1. Bi2ZrO5 [Pnma, #62], phosphorus interstitial (P_i): the study of a defect (r2SCAN, against HSE06's band edges) defect's formation energy in mid-gap, under the growth that favours it 2.85 eV, interstitial's formation energy in mid-gap, from its element -1.93 eV